Simulation summary

crystal; symmetry; method; remark; E_mix (ref. Li3PSe4 and Li3PTe4, both Pmn21) [meV atom⁻¹]
Li3PTe2Se2; Pc; HSE; doubtful: it includes the strain energy of another functional's geometry; 3.561